At the HSEsol level, a neutral Y vacancy (site 2 of 3) in Y6ScGaN8 (space group R-3m) (48-atom cell) (remark: doubtful: the moment doesn't fit the electron count, so bands are partly filled on this k-mesh) shows a computed width of the largest electronic gap close to EF of 1.125 eV, a computed gap between the highest occupied and lowest unoccupied levels of 0.000 eV, a net spin magnetisation per cell of 2.333 μB and a maximum site-projected spin moment of 0.285 μB. At the r²SCAN level, Mg₇YZn₅ (space group C2, no. 5) shows an average DOS within approximately ±0.4 eV of the Fermi level of 0.300 states/eV per atom. According to GGA-PBEsol, a substitutional Te impurity at the S site (Te_S) in BeCd₃S₄ (space group P4̄3m, no. 215) (on 1 of 16 sublattice sites) has a substitutional energy of 1.03 eV. At the HSE level, the neutral O vacancy (V_O) (site 2 of 2) in K₂SnTeO₆ (space group R3, no. 146) (30-atom host supercell) shows a computed width of the largest electronic gap close to EF of 3.254 eV and a computed gap between the highest occupied and lowest unoccupied levels of 3.254 eV.